DFT results

cubic CaF₂ (calcium difluoride) (Fm-3m, #225), H–O defect pair (Hᵢ–O_F), minimum-energy configuration at every charge state / r2SCAN meta-GGA (remark: not checked against measurements) / minimum principal component of the elastic dipole tensor for q = 0 (positive = expansive): 0.7 eV / middle principal value of the elastic dipole tensor Pij at q = 0 (positive = expands the crystal): 3.1 eV / elastic dipole tensor, max. principal value (q = 0, > 0 for expansion): 3.1 eV
product complex (PC) for the ligand exchange HfCl₄(g) + Al(C₂H₅)₃(g) → Hf(C₂H₅)Cl₃(g) + Al(C₂H₅)₂Cl(g), total electron spin 0 / r2SCAN-D4//ωB97X-D3(BJ) (remark: not checked against measurements) / H(298 K) − ΣH(free reactants, 298 K): -84.5 kJ mol⁻¹
gaseous YCp2(NEt2) / PBE0-D3(BJ) / dipole moment of the molecule, μ: 0.55 D / HOMO eigenvalue: -5.06 eV / calculated HOMO–LUMO gap: 4.08 eV / zero point energy: 798.1 kJ mol⁻¹ / standard molar entropy at 298 K: 569 J/(mol K) / harmonic frequency of the strongest IR band: 793 cm^-1
low-density a-InGaZnO₄ model with ρ = 5.24 g·cm⁻³, Zn atom (bonded to 4 O; 3.00 Å from the defect) at an O vacancy holding two H (charge +2; as one H on metal and a hydroxyl; the missing O was bonded to 2 In and 2 Zn; nearest metals Zn at 1.9 Å, Zn at 2.0 Å, In at 2.3 Å, In at 2.7 Å and Ga at 3.5 Å) / r2SCAN meta-GGA (remark: not checked against measurements; a learned potential made the glass; without the cell's charged background, about 0.2 eV higher per unit of positive charge; with the core hole its sign may differ) / Zn 1s binding energy shift in the initial-state approximation, relative to the Zn mean in the pristine film: 0.31 eV / defect-induced initial-state shift in the Zn 1s binding energy of the same atom: -0.04 eV
4H-SiC (P63mc), N on C's site next to interstitial O, 4H polytype, charge -1, Cs symmetry, local vibrational mode: the 2nd highest of 2 found about its light atoms, mostly of atoms other than the defect's O and N, in a phonon gap / RPBE at r2SCAN's lattice (remark: its lab check passed, but had no case like this; further local modes may be missing) / harmonic frequency: 655 cm^-1
a-GaZnO (Ga:Zn = 5:1), O atom (bonded to 3 Ga; 3.03 Å from the defect) at interstitial H (charge -1; as a hydroxyl; nearest metals Ga at 2.6 Å, Zn at 2.7 Å, Ga at 3.1 Å, Ga at 3.2 Å and Ga at 3.3 Å) / r2SCAN meta-GGA (remark: such values missed their lab check; a learned potential made the glass; metals trap two of the electrons, and in HSE06 such forms are almost never as stable as charge +1; includes a lasting rearrangement of the glass) / NQCC C_Q for ¹⁷O: 4.38 MHz / EFG tensor asymmetry: 0.49
non-crystalline sp² BN, from 5 simulation cells, each containing 132 atoms / PBE0-D3(BJ) on r2SCAN+rVV10 geometries (remark: the glass is a bond-switching model) / calculated Γ-point bandgap (median, with band-tail states): 4.10 eV
Pd_S defect in a free-standing 1T-SnS₂ monolayer / r2SCAN+rVV10 (remark: not checked against measurements) / formation energy when neutral (from fcc Pd and α-S): 1.91 eV
atomic F adsorbed on TiN(111), with a full layer of NH in the places of the next N, surface coverage 1.08 /nm² / r2SCAN+rVV10 (remark: not checked against measurements; an idealized termination; a bond of the surface opens) / adsorption energy (negative if bound): -4.37 eV / energy of adsorption from half an isolated F₂ molecule: -3.51 eV
SiMe3(OMe) adsorbed on hydroxylated anatase TiO2(001), with 4.7 terminal OH per nm², associative (non-dissociative) adsorption at 0.78 nm⁻² / r2SCAN+rVV10 (remark: the real surface's reconstruction is left out) / surface preparation energy (distortion to the adsorption geometry): 0.08 eV / ΔE_def of the adsorbate: 0.03 eV / adsorbate-surface interaction energy E_int at the adsorbed geometry: -0.97 eV / nonlocal dispersion contribution to the adsorption energy: -0.32 eV
adsorbate-free Au(111) surface, ordered monolayer of the phosphonic acid C12H27O3P (R-PO(OH)2 → RPO3H* + ½ H2, R = dodecyl) / optB88-vdW on rev-vdW-DF2 geometries (remark: this kind of calculation missed its lab check; without the herringbone reconstruction) / SAM packing density with the lowest energy per adsorbate (3.43 vs 3.92 vs 4.58): 4.58 molecules/nm²
tetragonal P42/nmc phase of ZrO₂ with 1.56% of the O sublattice left vacant without charge compensation, pseudomorphic to the polar phase's (001) plane biaxially strained by -2%, adopting its own minimum-energy orientation, Zr₃₂O₆₃ cell / DFT (PBEsol) (remark: the same calculation in r2SCAN+rVV10 missed its lab check) / average low-frequency dielectric constant at constant strain: 42.2 / static ε^S33 in the film frame, with the fourfold axis in the film plane: 57.4 / smallest principal component of the clamped static dielectric tensor: 19.8 / intermediate principal static dielectric constant at constant strain: 49.3 / maximum principal value of the clamped static dielectric tensor (constant strain): 57.4
Si dangling bond (backed by two N and one O) with Sb in place of the Si near the interface of SiO2 on Si3N4, 0.7 Å from interface 2 on the amorphous Si₃N₄ side / HSE06 hybrid DFT (remark: one site in one model) / spin-only total magnetic moment of the supercell, charge state -2: 0.00 Bohr magnetons / closest-neighbor bond length of the Sb atom, to N, charge state -2: 1.973 angstrom / IAO charge on the antimony atom (q = -2): 0.70 e
P21/c ZrO₂ with 12.5% of the cations replaced by Al and 6.25% by W, no applied stress, one SQS realization with cell contents Zr₂₆Al₄W₂O₆₄ / DFT (PBEsol) (remark: not checked against measurements) / ε∞ (mean): 5.23
beta-Si3N4 (P63/m), C on N's site, 2c (on the threefold axis) N site, charge -1, no free-carrier scattering, 1e20 defects/cm³, 300 K, relaxation-time approximation / r2SCAN + T-matrix and Boltzmann transport (remark: this method missed its lab check on dopants that give free carriers; the defect's scattering is probably a little low; the change in the bonds probably reaches beyond the atoms calculated; this method makes the pure crystal's conductivity far too high) / phonon frequency at 50% thermal conductivity accumulation: 4.7 THz / mean free path below which phonons carry 50% of the heat: 290 nm
gaseous Ge(OEt)2⁻, doublet, anion of: diethoxogermanium / ωB97X-D3(BJ) / center–ligand internuclear distance R(Ge–O): 1.890 angstrom / O–Ge–O angle: 96 degrees